MACE-MPA-0 (machine-learned potential) predicts that Rb$_4$Cd$_2$PbSn (Amm2) has a K$_0$ of 10 GPa.